Calculated properties

| Formula | Space group | Case | Theory | Remark | Result |
|---|---|---|---|---|---|
| 4H-SiC | - | carbon antisite on the silicon site neighboring a substitutional scandium impurity at the silicon site, minimum-energy configuration at every charge state | r2SCAN | not checked against measurements | lowest eigenvalue of the elastic dipole tensor in charge state +1, with the Fermi level at the VBM (positive for lattice expansion) -6.5 eV; intermediate principal component of the defect elastic dipole in charge state +1, Fermi energy at the valence-band maximum, positive for a defect that expands the host -0.2 eV; largest elastic dipole eigenvalue at charge +1, Fermi energy at the valence-band maximum (positive if the lattice expands) 6.4 eV |
| α-Al$_2$O$_3$ | - | interstitial carbon, minimum-energy configuration at every charge state | HSE06 | a doubtful state; the supercell may bias an open shell's anisotropy; not checked against measurements | lowest eigenvalue of the elastic dipole tensor in charge state -1, with the Fermi level at the VBM (positive for lattice expansion) 7.0 eV; intermediate principal component of the defect elastic dipole in charge state -1, Fermi energy at the valence-band maximum, positive for a defect that expands the host 21.9 eV; largest elastic dipole eigenvalue at charge -1, Fermi energy at the valence-band maximum (positive if the lattice expands) 34.7 eV |
| monoclinic ZrO$_2$ | - | substitutional titanium impurity at the zirconium site neighboring a vacancy on the oxygen sublattice, minimum-energy configuration at every charge state | HSE06 | not checked against measurements | lowest eigenvalue of the elastic dipole tensor in charge state +2, with the Fermi level at the VBM (positive for lattice expansion) -14.1 eV; intermediate principal component of the defect elastic dipole in charge state +2, Fermi energy at the valence-band maximum, positive for a defect that expands the host -3.8 eV; largest elastic dipole eigenvalue at charge +2, Fermi energy at the valence-band maximum (positive if the lattice expands) -0.2 eV |
| cubic In$_2$O$_3$ | - | substitutional nitrogen impurity at the oxygen site neighboring a substitutional tungsten impurity at the indium site, minimum-energy configuration at every charge state | DD-r²SCAN | not checked against measurements | lowest eigenvalue of the elastic dipole tensor in charge state +2, with the Fermi level at the VBM (positive for lattice expansion) -2.7 eV; intermediate principal component of the defect elastic dipole in charge state +2, Fermi energy at the valence-band maximum, positive for a defect that expands the host -2.5 eV; largest elastic dipole eigenvalue at charge +2, Fermi energy at the valence-band maximum (positive if the lattice expands) 0.0 eV |
| monoclinic HfO2 | P21/c | N on O's site next to Sc on Hf's site, in its lowest form at each charge | r2SCAN | the spin is unsure; not checked against measurements | lowest eigenvalue of the elastic dipole tensor in charge state +2, with the Fermi level at the VBM (positive for lattice expansion) -3.6 eV; intermediate principal component of the defect elastic dipole in charge state +2, Fermi energy at the valence-band maximum, positive for a defect that expands the host 1.5 eV; largest elastic dipole eigenvalue at charge +2, Fermi energy at the valence-band maximum (positive if the lattice expands) 9.9 eV |
| Ge | - | substitutional arsenic neighboring the vacancy, minimum-energy configuration at every charge state | HSE06 | - | lowest eigenvalue of the elastic dipole tensor in charge state -2, with the Fermi level at the VBM (positive for lattice expansion) -14.1 eV; intermediate principal component of the defect elastic dipole in charge state -2, Fermi energy at the valence-band maximum, positive for a defect that expands the host -5.5 eV; largest elastic dipole eigenvalue at charge -2, Fermi energy at the valence-band maximum (positive if the lattice expands) -3.3 eV |
| Si | - | substitutional bismuth neighboring the vacancy, minimum-energy configuration at every charge state | HSE06 | the spin is unsure | P$_{min}$ (q = 0), lowest principal value of the elastic dipole tensor P$_{ij}$ (P > 0 for expansion) -1.1 eV; second-largest principal component of the elastic dipole tensor for charge state 0 (positive if the defect expands the lattice) 1.3 eV; highest principal component of the elastic dipole tensor, P$_{max}$ (charge state 0, positive for expansion of the host) 3.3 eV |
| GaN | - | substitutional lithium impurity at the gallium site neighboring a substitutional phosphorus impurity at the nitrogen site, minimum-energy configuration at every charge state | r2SCAN | not checked against measurements | lowest eigenvalue of the elastic dipole tensor in charge state -2, with the Fermi level at the VBM (positive for lattice expansion) 15.3 eV; intermediate principal component of the defect elastic dipole in charge state -2, Fermi energy at the valence-band maximum, positive for a defect that expands the host 15.3 eV; largest elastic dipole eigenvalue at charge -2, Fermi energy at the valence-band maximum (positive if the lattice expands) 18.8 eV |
| zinc-blende ZnS | - | substitutional copper impurity at the zinc site neighboring a vacancy on the zinc sublattice, ground-state configuration along the migration path | PBEsol | not checked against measurements | lowest eigenvalue of the elastic dipole tensor in charge state -2, with the Fermi level at the VBM (positive for lattice expansion) -8.8 eV; intermediate principal component of the defect elastic dipole in charge state -2, Fermi energy at the valence-band maximum, positive for a defect that expands the host -5.8 eV; largest elastic dipole eigenvalue at charge -2, Fermi energy at the valence-band maximum (positive if the lattice expands) -5.5 eV |
| GaAs | - | substitutional zinc impurity at the gallium site neighboring interstitial hydrogen, minimum-energy configuration at every charge state | HSE06 | - | P$_{min}$ (q = 0), lowest principal value of the elastic dipole tensor P$_{ij}$ (P > 0 for expansion) 4.0 eV; second-largest principal component of the elastic dipole tensor for charge state 0 (positive if the defect expands the lattice) 4.0 eV; highest principal component of the elastic dipole tensor, P$_{max}$ (charge state 0, positive for expansion of the host) 6.1 eV |
| monoclinic Ga$_2$O$_3$ | - | substitutional zinc impurity at the gallium site neighboring a substitutional zinc impurity at the gallium site, minimum-energy configuration at every charge state | HSE06 | not checked against measurements | P$_{min}$ (q = 0), lowest principal value of the elastic dipole tensor P$_{ij}$ (P > 0 for expansion) 3.0 eV; second-largest principal component of the elastic dipole tensor for charge state 0 (positive if the defect expands the lattice) 8.3 eV; highest principal component of the elastic dipole tensor, P$_{max}$ (charge state 0, positive for expansion of the host) 15.7 eV |
| wurtzite ZnO | P63mc | Pb on Zn's site, in its lowest form at each charge | HSE06 | not checked against measurements | lowest eigenvalue of the elastic dipole tensor in charge state +2, with the Fermi level at the VBM (positive for lattice expansion) 11.0 eV; intermediate principal component of the defect elastic dipole in charge state +2, Fermi energy at the valence-band maximum, positive for a defect that expands the host 15.3 eV; largest elastic dipole eigenvalue at charge +2, Fermi energy at the valence-band maximum (positive if the lattice expands) 15.3 eV |